[r2SCAN+rVV10] amorphous SiOₓ with x = 1.75 (modelled as Si40O70), one H2O molecule, at one cell's bottleneck, in a ring of 10 Si and 9 O atoms, centred 2.03 Å from the nearest atom of the undisturbed glass, closest contact H to O 1.68 Å, at the transition state (remark: the glass is a bond-switching model): harmonic wavenumber of the guest with the glass held still (7th highest mode) = 260 cm-1, harmonic wavenumber of the guest with the glass held still (8th highest mode) = 190 cm-1
[DFT-PBEsol] monoclinic (P21/c) ZrO2 with Ba on 3.12% of the cation sites and W on 3.12% of the cation sites, stress-free, one quasi-random Zr30BaWO64 cell (remark: not checked against measurements): calculated band gap (counting any defect levels) = 2.2 eV
[DFT-HSE06] N3≡Ga• dangling bond near the SiO2/GaN polar-face interfaces, 0.7 Å into the GaN from interface 1, the Ga face, (0001), of GaN against SiO2, total charge 0, reaction: among the atoms of Ga-F + H2O, a step that breaks Ga-O, Ga-F and O-H and forms Ga-O, Ga-O and F-H (remark: one path at one site in one model; an end point may not be fully relaxed; may include a change elsewhere in the stack; not checked against measurements): reaction energy (final less initial state) = 1.39 eV
[DD-PBE0 on HSE06 geometries] cassiterite (tin dioxide), pair made of Zn replacing Sn and Sb replacing Sn (Zn_Sn–Sb_Sn), charge +1, spin 1, about C1 symmetry, nucleus: Sb with 6 O at 1.94 to 2.03 Å, part of the defect, 4.97 Å from the atom with the most spin: quadrupole coupling eQVzz/h of ¹²¹Sb = -90.8 MHz, net spin on the atom (in its Voronoi cell) = 0.000 electrons
[ωB97M-V/SMD//B3LYP-D4] aqueous HF + H3PO4 etch step that breaks the Si-N bond of the SiCN model cluster Si(CH3)3-NHSiH3, reactants plus 3 explicit H2O, preformed etchant complex conc. 1 M, direct non-adduct route (remark: this method missed its lab check): Gibbs energy of the reactant complex relative to the separated reactants (25 °C) = 4.5 kJ/mol, Gibbs energy of the transition state relative to the separated reactants (Si-F forms, Si-N breaks and H transfer, 25 °C) = 34.0 kJ/mol, Gibbs energy of the product complex relative to the separated reactants (25 °C) = -48.3 kJ/mol
[HSE06 on r2SCAN geometries] amorphous multicomponent oxide with In, Ga and Zn cations in a mole ratio of 1:1:4, O atom (bonded to 1 Ga and 2 Zn; 3.12 Å from the defect) at an O vacancy (charge 0; the missing O was bonded to 4 Zn; nearest metals Zn at 1.6 Å, Zn at 1.7 Å, Zn at 1.8 Å, Zn at 1.8 Å and Ga at 3.5 Å) (remark: such values missed their lab check; a learned potential made the glass): quadrupole coupling C_Q of ¹⁷O = 3.09 MHz
[optB86b-vdW] PtS2 monolayer on a polar single-layer CuBiP2S6 substrate, PtS2 on the polar layer's Cu-free face, √3×√3 on 1×1 cells twisted by 30°, polar layer strained to fit with its dipole pointing away from the interface (remark: not checked against measurements): interlayer spacing between the facing atomic planes = 3.000 Å, electrostatic potential step (vacuum above minus below) = -0.470 V
[optB86b-vdW on r2SCAN geometries] titanium monosilicide (space group Pnma), Fe solute, chemical-potential range limited by precipitation of the pure elements or by vacancies forming spontaneously, without other compounds as competing phases (remark: the same calculation in r2SCAN missed its lab check): equilibrium activation energy of diffusion by Ti vacancies, from its most stable site (Ti-rich) = 8.29 eV, equilibrium activation energy of diffusion by Ti vacancies, from its most stable site (Si-rich) = 4.51 eV